Calculated properties

At the r2SCAN+rVV10 level, GaBi$_{3}$S$_{6}$ (Cmc2$_{1}$) shows a nearest neighbours (Ga–S) of 2.24 Å and a nearest neighbours (Bi–S) of 2.71 Å. At the r2SCAN level, BaPdSeO6 (P312) shows a nearest neighbours (Se–O) of 1.81 Å, a nearest neighbours (Pd–O) of 2.00 Å and a nearest neighbours (Ba–O) of 2.66 Å. At the r2SCAN level, Ga$_{2}$Ir$_{2}$Ca (I4/mmm) shows a nearest neighbours (Ir–Ir) of 2.45 Å, a nearest neighbours (Ir–Ga) of 2.52 Å and a nearest neighbours (Ca–Ir) of 3.20 Å. According to r2SCAN, GaNbY (P4/nmm) has a nearest neighbours (Nb–Ga) of 2.83 Å and a nearest neighbours (Y–Ga) of 2.96 Å. At the r2SCAN level, Na5PaO5 (C2/m) shows a nearest neighbours (Pa–O) of 2.15 Å and a nearest neighbours (Na–O) of 2.26 Å. At the r2SCAN level, Be$_{3}$Pt$_{4}$Nb (P4/mmm) shows a nearest neighbours (Pt–Be) of 2.42 Å and a nearest neighbours (Nb–Nb) of 2.80 Å. According to r2SCAN, ZnCuKF$_{6}$ (Imma) has a nearest neighbours (Cu–F) of 1.88 Å, a nearest neighbours (Zn–F) of 1.96 Å and a nearest neighbours (K–F) of 2.76 Å. According to r2SCAN+rVV10, RuK$_{3}$Br$_{6}$ (P2$_{1}$/c) has a nearest neighbours (Ru–Br) of 2.52 Å and a nearest neighbours (K–Br) of 3.13 Å. According to r2SCAN, Pd$_{3}$NiTi$_{2}$HfAs$_{4}$ (Pm) has a nearest neighbours (Ni–As) of 2.36 Å, a nearest neighbours (Pd–As) of 2.42 Å, a nearest neighbours (Ti–As) of 2.60 Å and a nearest neighbours (Hf–As) of 2.62 Å. According to r2SCAN, ZnRh$_{9}$Nb$_{2}$ (P4/mmm) has a nearest neighbours (Nb–Rh) of 2.68 Å, a nearest neighbours (Rh–Rh) of 2.71 Å and a nearest neighbours (Rh–Zn) of 2.71 Å. According to r2SCAN+U, IrNiCa$_{2}$O$_{6}$ (P2$_{1}$/c) has a nearest neighbours (Ir–O) of 1.93 Å, a nearest neighbours (Ni–O) of 2.03 Å and a nearest neighbours (Ca–O) of 2.31 Å. At the r2SCAN+rVV10 level, C$_{12}$H$_{19}$BO$_{3}$ (P-1) shows a nearest neighbours (H–O) of 0.98 Å, a nearest neighbours (C–H) of 1.08 Å, a nearest neighbours (C–O) of 1.35 Å, a nearest neighbours (B–O) of 1.37 Å and a nearest neighbours (C–C) of 1.38 Å. According to r2SCAN+rVV10, BaAg$_{2}$Rb$_{2}$I$_{6}$ (C2/m) has a nearest neighbours (Ag–I) of 2.72 Å, a nearest neighbours (Ba–I) of 3.39 Å and a nearest neighbours (Rb–I) of 3.61 Å. At the r2SCAN level, Zn$_{2}$NiCa$_{2}$P$_{3}$ (P6$_{3}$/mmc) shows a nearest neighbours (Ni–P) of 2.27 Å, a nearest neighbours (Zn–P) of 2.39 Å and a nearest neighbours (Ca–P) of 2.91 Å. At the r2SCAN level, ordered Mg$_{0.8}$Cd$_{0.2}$S (I-4m2) shows a nearest neighbours (Mg–S) of 2.45 Å and a nearest neighbours (Cd–S) of 2.54 Å. At the r2SCAN+rVV10 level, LiNa$_{3}$K$_{2}$I$_{6}$ (C2/m) shows a nearest neighbours (Na–I) of 3.15 Å, a nearest neighbours (Li–I) of 3.18 Å and a nearest neighbours (K–I) of 3.37 Å. At the r2SCAN level, Dy$_{5}$Ge$_{3}$B (P6$_{3}$/mcm) shows a nearest neighbours (Dy–B) of 2.58 Å and a nearest neighbours (Dy–Ge) of 2.99 Å. At the r2SCAN+rVV10 level, C$_{16}$H$_{11}$ClN$_{2}$OS$_{2}$ (P-1) shows a nearest neighbours (C–H) of 1.08 Å, a nearest neighbours (C–O) of 1.23 Å, a nearest neighbours (C–N) of 1.31 Å, a nearest neighbours (C–C) of 1.38 Å, a nearest neighbours (C–S) of 1.72 Å and a nearest neighbours (C–Cl) of 1.74 Å. At the r2SCAN+rVV10 level, LiTlCdBr4 (P21/m) shows a nearest neighbours (Li–Br) of 2.48 Å, a nearest neighbours (Cd–Br) of 2.58 Å and a nearest neighbours (Tl–Br) of 3.28 Å. According to r2SCAN, In$_{3}$Ag$_{4}$Ca$_{2}$ (P-3m1) has a nearest neighbours (Ag–Ag) of 2.80 Å, a nearest neighbours (Ag–In) of 2.91 Å and a nearest neighbours (Ca–Ag) of 2.96 Å. According to r2SCAN, Zr6CrSn2 (P-62m) has a nearest neighbours (Zr–Cr) of 2.70 Å and a nearest neighbours (Zr–Sn) of 3.02 Å. At the r2SCAN level, Zn$_{5}$Co$_{2}$La (Immm) shows a nearest neighbours (Co–Zn) of 2.39 Å and a nearest neighbours (La–Co) of 3.02 Å. According to r2SCAN, Au$_{2}$Pd$_{2}$Sr$_{3}$Ge$_{4}$ (Immm) has a nearest neighbours (Ge–Ge) of 2.47 Å, a nearest neighbours (Pd–Ge) of 2.51 Å, a nearest neighbours (Au–Ge) of 2.56 Å, a nearest neighbours (Sr–Au) of 3.34 Å and a nearest neighbours (Sr–Ge) of 3.34 Å. At the r2SCAN level, Ti$_{2}$Mg$_{2}$BaO$_{7}$ (Imm2) shows a nearest neighbours (Ti–O) of 1.80 Å, a nearest neighbours (Mg–O) of 2.02 Å and a nearest neighbours (Ba–O) of 2.79 Å.